At the PBEsol+DMFT level, Pb2SnNb3O9 [Cmmm, orthorhombic] shows a largest screened d-shell local moment in the paramagnetic phase of 0.200 μ_B, an instantaneous d-shell moment (maximum over sites) of 1.486 μ_B and a quasi-particle mass in units of the bare band mass of 1.181. At the PBEsol+DMFT level, Y2CoPt3Si4 [P-4m2] shows a largest screened d-shell local moment in the paramagnetic phase of 0.546 μ_B, an instantaneous d-shell moment (maximum over sites) of 1.469 μ_B and a quasi-particle mass in units of the bare band mass of 1.589. At the PBEsol+DMFT level, Rh2Cu2Zn [R-3m, rhombohedral] shows a largest screened d-shell local moment in the paramagnetic phase of 0.147 μ_B, an instantaneous d-shell moment (maximum over sites) of 1.281 μ_B and a quasi-particle mass in units of the bare band mass of 1.183. According to PBEsol+DMFT, Nb2SiC [P63/mmc, hexagonal] has a largest screened d-shell local moment in the paramagnetic phase of 0.015 μ_B, an instantaneous d-shell moment (maximum over sites) of 1.687 μ_B and a quasi-particle mass in units of the bare band mass of 1.057. At the PBEsol+DMFT level, FePd4Zn [P4/mmm, tetragonal] ([110]–[001] shear strain: +2.4%) (remark: not the ground state) shows a largest screened d-shell local moment in the paramagnetic phase of 2.867 μ_B and an instantaneous d-shell moment (maximum over sites) of 2.996 μ_B. According to PBEsol+DMFT, PtCoNi4 [Pmmm, orthorhombic] has a largest screened d-shell local moment in the paramagnetic phase of 1.399 μ_B, an instantaneous d-shell moment (maximum over sites) of 1.811 μ_B and a quasi-particle mass in units of the bare band mass of 2.566. At the PBEsol+DMFT level, Na2PbMnP2O8 [P-3m1] shows a largest screened d-shell local moment in the paramagnetic phase of 4.849 μ_B and an instantaneous d-shell moment (maximum over sites) of 4.864 μ_B. At the PBEsol+DMFT level, Mn2Ge [P63/mmc, hexagonal] shows a largest screened d-shell local moment in the paramagnetic phase of 2.662 μ_B and an instantaneous d-shell moment (maximum over sites) of 3.035 μ_B.